Formula & Space group & Case & Functional & Remark & Result \\
\hline
a-TiO2 (4.1 OH/nm²) bearing O-MoO2Cl* from O-H* + MoO2Cl2 → O-MoO2Cl* + HCl & - & H2 adsorbed, 1.46 nm² supercell & r2SCAN+rVV10 & one patch of a glass that a learned potential made; the precursor's own reaction is doubtful & change in the surface-normal dipole moment per cell on adsorption, positive if its positive end is on the vacuum side 0.01 e Å; ZPE correction to the adsorption energy 0.03 eV; harmonic ΔS of adsorption at 250 °C and 1 bar -56 J/(mol K) \\
clean (0001) surface of cobalt & - & reaction AcOH → C2H3O2* + H* (by C-H scission; AcOH = acetic acid), in-plane cell area 0.84 nm², pressure of the gas 10 Pa & transition-state theory on r2SCAN+rVV10 & this method missed its lab check on sticking probabilities; with estimated vibrations & log₁₀ of the Arrhenius prefactor for the surface reaction starting from the adsorbed state, in s⁻¹, at 250 °C 12.6; log10 k_fwd (k_fwd in s⁻¹, adsorbed reactant) at 250 °C 5.7 \\
a-Si3N4 with an areal density of 4.3 per nm² for NH2 and 4.3 per nm² for NH & - & reaction N-H* + Ru(EtCp)2 → N-Ru(EtCp)* + EtCpH (Ru(EtCp)2 = bis(ethylcyclopentadienyl)ruthenium) at a full inhibitor layer of butanoic acid (bound by nPrCOOH + NH2* → C4H7O2* + NH3; 4.3 per nm²), in-plane cell area 1.16 nm², pressure of the gas 10 Pa & transition-state theory on HSE06-D3(BJ)//r2SCAN+rVV10 & not checked against measurements; from a constrained structure, not a true saddle; its edge-sharing tetrahedra may be unusually reactive; one patch of a glass that a learned potential made; the slab has a lower form; with estimated vibrations & Arrhenius activation energy of the reaction from the adsorbed state at 250 °C 6.42 eV; log10 k_fwd (k_fwd in s⁻¹, adsorbed reactant) at 250 °C -48.9; lg of the reactive collision probability at the surface at 250 °C -60.4 \\
amorphous In-Ga-Zn oxide (In:Ga:Zn = 4:2:3) & - & O atom (bonded to 3 In; 3.61 Å from the defect) at interstitial H (charge -1; as H on metal; nearest metals Zn at 1.7 Å, In at 2.0 Å, Ga at 2.5 Å, Zn at 3.0 Å and In at 3.1 Å) & LAK on r2SCAN geometries & such values missed their lab check; a learned potential made the glass; usually not the lowest form at this charge; includes a lasting rearrangement of the glass & C_Q (e²qQ/h) of ¹⁷O 5.70 MHz \\
reaction NbI5(g) + 13/4 SiH3N(CH3)2(g) → NbSi2(s) + 5/4 SiI4(g) + 13/4 CH3NCH2(g) + 13/2 H2(g), per NbI5 consumed & - & - & ωB97M-V with measured sublimation enthalpies and rev-vdW-DF2's formation energy of the solid & this method missed its lab check & change in enthalpy on reaction, ΔH, at 298 K 1.16 eV \\
OH-terminated amorphous HfO2 (6.7 OH nm⁻²) & - & reaction [C4H11O3P]* + Ru(tmm)(CO)3 → [C4H11O3P]Ru(tmm)(CO)2* + CO (Ru(tmm)(CO)3 = tricarbonyl(trimethylenemethane)ruthenium) at a full inhibitor layer of butylphosphonic acid (bound by BuPO3H2 + OH* → PC4H10O3* + H2O; 3.3 per nm²), in-plane cell area 1.19 nm², pressure of the gas 10 Pa & transition-state theory on optB88-vdW//r2SCAN+rVV10 & not checked against measurements; one patch of a glass that a learned potential made; with estimated vibrations & log10 of the site-normalised net rate (s⁻¹) at 150 °C, parallel reactions not considered -19.0; log10 of the site-normalised net rate (s⁻¹) at 250 °C, parallel reactions not considered -15.4; log10 of the site-normalised net rate (s⁻¹) at 350 °C, parallel reactions not considered -13.0 \\
substitutional Al on an Ga site near the amorphous HfO2/amorphous InGaZnO4 interface & - & 6.4 Å into the a-InGaZnO4 from interface 1 & DFT-r2SCAN & one site in one model; shallow levels aren't counted & charge state stable throughout the band gap of amorphous InGaZnO4 0.00 e \\
CuAl2 & I4/mcm & free-standing 3 nm thick (101) film, 48 atomic layers, both faces Al-terminated and cut 0.34 Å above the next Cu layer, 300 K, current along [1-1-1], by projection on atomic spheres & DFT-r2SCAN & - & G_layer/G_total (ballistic, layer 19 from the top, Al) 1.4 %; G_layer/G_total (ballistic, layer 20 from the top, Cu) 3.5 %; G_layer/G_total (ballistic, layer 21 from the top, Al) 1.5 %; G_layer/G_total (ballistic, layer 22 from the top, Al) 1.5 %; G_layer/G_total (ballistic, layer 23 from the top, Cu) 3.6 %; G_layer/G_total (ballistic, layer 24 from the top, Al) 1.5 % \\
InGaZnO4 (amorphous, low density, 5.24 g/cm³) & - & O atom (bonded to 3 In and 1 Ga; 3.18 Å from the defect) at interstitial H (charge +1; as a hydroxyl; nearest metals In at 2.6 Å, In at 2.7 Å, In at 2.7 Å, Zn at 2.7 Å and Zn at 3.6 Å) & DFT-r2SCAN & such values missed their lab check; a learned potential made the glass & C_Q (e²qQ/h) of ¹⁷O -2.56 MHz; asymmetry parameter of the nuclear quadrupole interaction 0.87 \\
the gas-phase dissociation GeOBr → GeBr + O & - & - & B2GP-PLYP-D3(BJ)//ωB97X-D3(BJ) & not checked against measurements & bond dissociation energy D_0 3.93 eV \\
Ru & P6_3/mmc & atomic N adsorbate on the (0001)-oriented surface, (01-19) vicinal, no reconstruction, terraces averaging 10.5 Å in width separated by alternating A- and B-type steps, coverage of one N per 8.1 Å of step, N adsorbed in an fcc hollow at the close-packed A-step with a square microfacet, binding to 1 Ru in the edge row and 2 Ru in the terrace & DFT-PBEsol & - & height relative to the unrelaxed step edge 1.24 Å; lateral position relative to the bulk-terminated step edge (lower-terrace side positive) -1.59 Å; closest N-Ru contact 1.94 Å \\
anatase cell of 8 TiO2 units with 1 of its titanium atoms replaced by hafnium & - & coherently strained (001) film, biaxial ε∥ = 0%, P-42m symmetry & DFT-PBEsol & not checked against measurements & E(strained) − E(stress-free) 0.0 meV per formula unit; avg. in-plane stress (tensile +, compressive −) 0.0 GPa \\
pair of neutral B and Tc atoms in vacuum & - & lowest electronic state found, relative to the separated-atom limit & scalar-relativistic LDA & not checked against measurements & interatomic potential energy U(r) at r = 0.9 Å 50.90 eV; interatomic potential energy U(r) at r = 1 Å 28.25 eV; interatomic potential energy U(r) at r = 1.1 Å 13.95 eV; interatomic potential energy U(r) at r = 1.2 Å 5.285 eV; interatomic potential energy U(r) at r = 1.3 Å 0.124 eV; interatomic potential energy U(r) at r = 1.4 Å -2.907 eV \\
gas-phase dissociative ionization e⁻ + AlMe2I → AlMe2⁺ + I + 2 e⁻ & - & - & PBE0-D3(BJ)//ωB97X-D3(BJ) & not checked against measurements & thermochemical threshold at 0 K 9.91 eV \\
decomposition of adsorbed CH2CO to adsorbed CH2 and adsorbed CO on the Ir(211) surface & - & - & r2SCAN+rVV10//rev-vdW-DF2 & not checked against measurements & reaction energy with each species adsorbed separately -1.44 eV \\
reaction [WO2(C2H4O2)(OH)2(H2O)](aq) ⇌ [WO2(C2H3O2)(OH)2(H2O)]⁻(aq) + H⁺(aq) & - & ligand, in any protonation state: acetate & PBE0-D3(BJ)/SMD//B3LYP-D4 with no outer waters and a literature proton hydration energy & the same calculation in ωB97M-V/SMD missed its lab check; the method's mean absolute error on like measurements is 4.1 log units & pKa (25 °C) 2.6 \\
added Ir atom in a-HfO2 & - & charge +3 e, most stable site in each amorphous cell, cell-averaged & DFT-r2SCAN & a learned potential made the glass & electrons lost by Ir according to Bader charge analysis 1.32 e; total magnetisation 0 μB \\
amorphous In-Ga-Zn-O (In:Ga:Zn = 2:1:1) & - & O atom (bonded to 2 Ga and 2 Zn at 1.89 to 2.06 Å), non-defective cell, melt-quench realization 3 & HSE06 on r2SCAN geometries & such values missed their lab check; a learned potential made the glass; the sign means little, as η is near 1 & C_Q (e²qQ/h) of ¹⁷O -2.24 MHz \\
diamond cubic Si & - & lithium interstitial, +1 charge state, 1 × 10²⁰ defects per cm³, at 300 K within the relaxation time approximation, excluding scattering by free carriers & PBEsol (partly with r2SCAN force constants) + T-matrix and Boltzmann transport & the same calculation in r2SCAN missed its lab check on dopants that give free carriers & vibrational frequency below which modes carry 50% of the phonon heat flux 2.1 THz; phonon mean free path at 50% cumulative thermal conductivity 880 nm \\
aqueous half-reaction [CrO2Cl2(H2O)2] + 3 H⁺ + 3 e⁻ ⇌ [CrCl2(OH)(H2O)3] & - & - & ωB97M-V/SMD//B3LYP-D4 with 12 explicit outer waters & the method's mean absolute error on like measurements is 0.19 V & standard reduction potential E° versus the standard hydrogen electrode 1.90 V \\
gas-phase protolysis Ru(EtCp)(dmpd) + HI → Ru(EtCp)I + Hdmpd & - & Hdmpd: 2,4-dimethyl-1,3-pentadiene, dmpd: 2,4-dimethylpentadienyl & ωB97X-D3(BJ) & - & S(TS) − ΣS(isolated starting reactants) at 298 K and 1 bar for step 1 of 2 on the singlet path -157.3 J/(mol K); ZPE correction to the TS enthalpy relative to the isolated reactants (singlet surface, step 1 of 2) 2.5 kJ mol⁻¹ \\
pair of neutral Ne and Br atoms in vacuum & - & lowest-energy state found, ratio of the interatomic potential to the unscreened nuclear repulsion & scalar-relativistic r2SCAN & not checked against measurements & screening function at an interatomic distance of 2.8 Å 9.92e-06 \\
pair of neutral Cl and Mo atoms in vacuum & - & lowest electronic state found, head-on collision, vs. center-of-mass energy & scalar-relativistic LDA & not checked against measurements & minimum interatomic separation R_min in a collision at 1000 eV 0.546 Å; minimum interatomic separation R_min in a collision at 3000 eV 0.3737 Å \\
reaction Ru(dmbd)(CO)3* → Ru(dmbd)(CO)2* + CO* on Al-terminated RuAl(100) & - & dmbd: 2,3-dimethylbutadiene & rev-vdW-DF2 & this method puts whole depositions too far uphill & reaction energy with each species adsorbed separately -1.06 eV \\